Task: estimate the PBEsol result for Sc$_3$Ru$_2$Ir in P4/mmm, #123.
Answer: formation energy per atom -0.68 eV atom⁻¹

Task: estimate the MACE-MPA-0 (machine-learned potential) result for Ni2Cu3Al4In in Cm.
Answer: formation energy per atom -0.26 eV atom⁻¹